First-principles data

compound; symmetry; system; method; calculated largest spacing between adjacent energy levels near the Fermi level [eV]; calculated energy gap between occupied and unoccupied states [eV]
Bi2Ca2Se5; P-3m1, trigonal; Sr replacing Ca, site fraction 1/8; rVV10; 0.668; 0.668